{"compound": "H loss from BH2N(C(CH3)(NCH3))(CH3)* to give BHN(C(CH3)(NCH3))(CH3)* + H* on the Ru(10-15) facet", "method": "rev-vdW-DF2", "remark": "not checked against measurements; a bond is so stretched that an adsorbate may be little more than its pieces", "reaction energy with each species adsorbed separately [eV]": -0.28}
{"compound": "Mo(CH3)Cl4 + H → MoCl4 + CH4 reaction with all species adsorbed on Mo(321)", "method": "optB88-vdW//rev-vdW-DF2", "remark": "this method puts whole depositions too far uphill", "reaction energy with each species adsorbed separately [eV]": -0.24}